DFT results

compound	space group	theory	result
Li4AmSb2	R-3m	r2SCAN meta-GGA	shortest Li–Sb bond length 2.71 Å; shortest Li–Am bond length 3.37 Å
SnNi₂Sb	P-6m2, no. 187	r2SCAN meta-GGA	Ni–Ni nearest-neighbor distance 2.50 Å; shortest Ni–Sb bond length 2.60 Å; shortest Ni–Sn bond length 2.61 Å
Ga₃RhBa₃	C2/m, no. 12	r2SCAN meta-GGA	shortest Rh–Ga bond length 2.53 Å; Ga–Ga nearest-neighbor distance 2.83 Å; shortest Ba–Rh bond length 3.29 Å; shortest Ba–Ga bond length 3.34 Å
Bi₂Pd₄Ba₃Sb₂	P-3m1, no. 164	r2SCAN+rVV10	shortest Pd–Bi bond length 2.64 Å; shortest Pd–Sb bond length 2.66 Å; shortest Ba–Pd bond length 3.50 Å; shortest Ba–Sb bond length 3.50 Å